Q: What does r2SCAN give for vanadium (V, which isn't a vacancy) on Zn's site in zinc-blende ZnS (space group F-43m)?
A: The Bader charge of the V atom (defect charge +1) is 1.54 e and the Bader charge of the V atom (defect charge 0) is 1.33 e.